Calculated properties

- amorphous Al2O3 with 7.2 OH/nm², reaction O-H* + Si3H8 → O-SiH(SiH3)2* + H2, 1.11 nm² cell, gas at 10 Pa: transition-state theory on r²SCAN+rVV10 (remark: this method missed its lab check on sticking probabilities; a higher saddle may lie on the way; includes a surface proton's move; one patch of a glass that a learned potential made; other bonds change too; the slab has a lower form) log10 of the net turnover frequency in s⁻¹ at 150 °C, neglecting competing reactions -2.6, log10 of the net turnover frequency in s⁻¹ at 250 °C, neglecting competing reactions -2.5, log10 of the net turnover frequency in s⁻¹ at 350 °C, neglecting competing reactions -2.3, log10 of the net turnover frequency in s⁻¹ at 450 °C, neglecting competing reactions -2.2
- clean TiN(100), reaction Ru(EtCp)(dmpd) → Ru(dmpd)* + EtCp* (Ru(EtCp)(dmpd) = (2,4-dimethylpentadienyl)(ethylcyclopentadienyl)ruthenium), 1.16 nm² cell, gas at 10 Pa: transition-state theory on r²SCAN+rVV10 (remark: this method missed its lab check on sticking probabilities; a higher saddle may lie on the way; a lower path may exist; crowded by its periodic images; the product can fall back, so it assumes a further step that takes 1 s; with estimated vibrations) log10 of the net turnover frequency in s⁻¹ at 150 °C, neglecting competing reactions -3.9, log10 of the net turnover frequency in s⁻¹ at 250 °C, neglecting competing reactions -5.0, log10 of the net turnover frequency in s⁻¹ at 350 °C, neglecting competing reactions -6.4, log10 of the net turnover frequency in s⁻¹ at 450 °C, neglecting competing reactions -7.3
- clean (110) facet of W, reaction [S]* + HfCp2Cl2 → Cl* + [S]Hf(C5H5)2Cl* (HfCp2Cl2 = dichlorobis(cyclopentadienyl)hafnium) at a full inhibitor layer of butanethiol (bound by BuSH → C4H9* + S* + ½ H2; 2.7 per nm²), 1.48 nm² cell, gas at 10 Pa: transition-state theory on r²SCAN+rVV10 (remark: not checked against measurements; from a constrained structure, not a true saddle; the product can fall back, so it assumes a further step that takes 1 s; the separated products may be too high; with estimated vibrations) log10 of the net turnover frequency in s⁻¹ at 150 °C, neglecting competing reactions -17.5, log10 of the net turnover frequency in s⁻¹ at 250 °C, neglecting competing reactions -17.1, log10 of the net turnover frequency in s⁻¹ at 350 °C, neglecting competing reactions -16.7
- clean (0001) facet of Ru, reaction Hf(MeCp)2Me(OMe) → C14H19HfO* + H* (by C-H scission; Hf(MeCp)2Me(OMe) = methoxo(methyl)bis(methylcyclopentadienyl)hafnium) at a full inhibitor layer of acetylacetone (enol) (bound by Hacac → C5H7O2* + ½ H2; 2.5 per nm²), less one molecule per cell,, 1.57 nm² cell, gas at 10 Pa: transition-state theory on r²SCAN+rVV10 (remark: not checked against measurements; assumes that the H is carried off; with estimated vibrations) log10 of the net turnover frequency in s⁻¹ at 150 °C, neglecting competing reactions 0.2, log10 of the net turnover frequency in s⁻¹ at 250 °C, neglecting competing reactions -0.6, log10 of the net turnover frequency in s⁻¹ at 350 °C, neglecting competing reactions -1.2
- amorphous SiO2 with 4.1 OH/nm², reaction O-H* + AlMe2(OiPr) → O-AlMe(OiPr)* + CH4 (AlMe2(OiPr) = isopropoxodimethylaluminium) at a full inhibitor layer of bis(dimethylamino)dimethylsilane (bound by SiMe2(NMe2)2 + H* → SiC4H12N* + C2H7N; 2.1 per nm²), 1.45 nm² cell, gas at 10 Pa: transition-state theory on HSE06-D3(BJ)//r²SCAN+rVV10 (remark: not checked against measurements; one patch of a glass that a learned potential made; the slab has a lower form; with estimated vibrations) log10 of the net turnover frequency in s⁻¹ at 150 °C, neglecting competing reactions -2.5, log10 of the net turnover frequency in s⁻¹ at 250 °C, neglecting competing reactions -2.5, log10 of the net turnover frequency in s⁻¹ at 350 °C, neglecting competing reactions -2.5
- bare Mo(110), reaction Mo(PhEt)2 → C16H19Mo* + H* (by C-H scission; Mo(PhEt)2 = bis(ethylbenzene)molybdenum) at a full inhibitor layer of 3-hexyne (bound by hexyne → C6H9* + ½ H2; 3.3 per nm²), less one molecule per cell,, 1.54 nm² cell, gas at 10 Pa: transition-state theory on optB88-vdW//r²SCAN+rVV10 (remark: not checked against measurements; a structure isn't fully relaxed; assumes that the H is carried off; with estimated vibrations) log10 of the net turnover frequency in s⁻¹ at 150 °C, neglecting competing reactions 2.2, log10 of the net turnover frequency in s⁻¹ at 250 °C, neglecting competing reactions 1.3, log10 of the net turnover frequency in s⁻¹ at 350 °C, neglecting competing reactions 0.8
- amorphous HfO2 with 6.7 OH/nm², reaction [C4H9N]H* + HfCp(NMe2)3 → [C4H9N]Hf(C5H5)(NMe2)2* + HNMe2 (HfCp(NMe2)3 = (cyclopentadienyl)tris(dimethylamido)hafnium) at a full inhibitor layer of butylamine (bound by BuNH2 + OH* → C4H10N* + H2O; 4.2 per nm²), 1.19 nm² cell, gas at 10 Pa: transition-state theory on ωB97M-V//r²SCAN+rVV10 (remark: not checked against measurements; a higher saddle may lie on the way; one patch of a glass that a learned potential made; with estimated vibrations) log10 of the net turnover frequency in s⁻¹ at 150 °C, neglecting competing reactions -30.3, log10 of the net turnover frequency in s⁻¹ at 250 °C, neglecting competing reactions -25.8, log10 of the net turnover frequency in s⁻¹ at 350 °C, neglecting competing reactions -22.8
- H-capped silicon (100)-(2×1) surface, one H on each atom of the dimers, reaction Si-H* + Hf(NMe2)4 → Si-NMe2* + HfH(NMe2)3 (Hf(NMe2)4 = tetrakis(dimethylamido)hafnium) at a full inhibitor layer of butylphosphonic acid (bound by BuPO3H2 + H* → PC4H10O3* + H2; 5.1 per nm²), less one molecule per cell,, 1.18 nm² cell, gas at 10 Pa: transition-state theory on r²SCAN+rVV10 (remark: not checked against measurements; a structure isn't fully relaxed; a surface atom is drawn up, over an unknown barrier; from a constrained structure, not a true saddle; other bonds change too; the final products' energy is unknown; with estimated vibrations) log10 of the net turnover frequency in s⁻¹ at 150 °C, neglecting competing reactions -52.4, log10 of the net turnover frequency in s⁻¹ at 250 °C, neglecting competing reactions -43.6, log10 of the net turnover frequency in s⁻¹ at 350 °C, neglecting competing reactions -37.5
- amorphous Si3N4 with 4.3 NH2 and 4.3 NH per nm², reaction Mo(CO)6 → Mo(CO)5* + CO at a full inhibitor layer of butanoic acid (bound by nPrCOOH + NH2* → C4H7O2* + NH3; 4.3 per nm²), less one molecule per cell,, 1.16 nm² cell, gas at 10 Pa: transition-state theory on rev-vdW-DF2//r²SCAN+rVV10 (remark: not checked against measurements; an unconfirmed saddle; its edge-sharing tetrahedra may be unusually reactive; one patch of a glass that a learned potential made; the separated products may be too high; the slab has a lower form; with estimated vibrations) log10 of the net turnover frequency in s⁻¹ at 150 °C, neglecting competing reactions -16.6, log10 of the net turnover frequency in s⁻¹ at 250 °C, neglecting competing reactions -13.5, log10 of the net turnover frequency in s⁻¹ at 350 °C, neglecting competing reactions -11.3
- amorphous Si2N2O slab bearing NH2 (1.7 nm⁻²), OH (3.4 nm⁻²) and NH (3.4 nm⁻²), reaction O-H* + MoCl5 → O-MoCl4* + HCl at a full inhibitor layer of (dimethylamino)trimethylsilane (bound by SiMe3(NMe2) + H* → SiC3H9* + C2H7N; 2.5 per nm²), less one molecule per cell,, 1.18 nm² cell, gas at 10 Pa: transition-state theory on rev-vdW-DF2//r²SCAN+rVV10 (remark: not checked against measurements; an unconfirmed saddle; its edge-sharing tetrahedra may be unusually reactive; one patch of a glass that a learned potential made; the slab has a lower form; with estimated vibrations) log10 of the net turnover frequency in s⁻¹ at 250 °C, neglecting competing reactions -3.9, log10 of the net turnover frequency in s⁻¹ at 400 °C, neglecting competing reactions -3.8, log10 of the net turnover frequency in s⁻¹ at 550 °C, neglecting competing reactions -3.7
- AlN(0001) with 75% of the surface Al atoms bearing NH2 and 25% bearing NH3, reaction N-H* + Hf(NEtMe)4 → N-Hf(NEtMe)3* + HNEtMe (Hf(NEtMe)4 = tetrakis(ethylmethylamido)hafnium), 1.00 nm² cell, gas at 10 Pa: transition-state theory on optB88-vdW//r²SCAN+rVV10 (remark: r2SCAN+rVV10 missed its lab check on sticking probabilities; crowded by its periodic images; the polar slab has an unscreened field) log10 of the net turnover frequency in s⁻¹ at 150 °C, neglecting competing reactions -2.4, log10 of the net turnover frequency in s⁻¹ at 250 °C, neglecting competing reactions -2.8, log10 of the net turnover frequency in s⁻¹ at 350 °C, neglecting competing reactions -3.2, log10 of the net turnover frequency in s⁻¹ at 450 °C, neglecting competing reactions -3.4
- clean (111) facet of Cu, reaction Hf(OtBu)4 → C16H35HfO4* + H* (by C-H scission; Hf(OtBu)4 = tetrakis(tert-butoxo)hafnium) at a full inhibitor layer of aniline (bound by aniline → C6H6N* + ½ H2; 5.4 per nm²), 1.48 nm² cell, gas at 10 Pa: transition-state theory on rev-vdW-DF2//r²SCAN+rVV10 (remark: not checked against measurements; a surface atom is drawn up, over an unknown barrier; from a constrained structure, not a true saddle; the final products' energy is unknown; with estimated vibrations) log10 of the net turnover frequency in s⁻¹ at 150 °C, neglecting competing reactions -37.5, log10 of the net turnover frequency in s⁻¹ at 250 °C, neglecting competing reactions -31.4, log10 of the net turnover frequency in s⁻¹ at 350 °C, neglecting competing reactions -27.2
- hydroxylated ZrO2(-111) in the monoclinic phase, with 4.5 bridging OH/nm², reaction [C5H13O2Si]* + Ru(EtCp)2 → EtCp* + [C5H13O2Si]Ru(EtCp)* (Ru(EtCp)2 = bis(ethylcyclopentadienyl)ruthenium) at a full inhibitor layer of trimethoxy(propyl)silane (bound by Si(nPr)(OMe)3 + H* → SiC5H13O2* + CH4O; 2.3 per nm²), 1.33 nm² cell, gas at 10 Pa: transition-state theory on ωB97M-V//r²SCAN+rVV10 (remark: not checked against measurements; from a constrained structure, not a true saddle; the final products' energy is unknown; with estimated vibrations) log10 of the net turnover frequency in s⁻¹ at 150 °C, neglecting competing reactions -55.4, log10 of the net turnover frequency in s⁻¹ at 250 °C, neglecting competing reactions -45.1, log10 of the net turnover frequency in s⁻¹ at 350 °C, neglecting competing reactions -38.2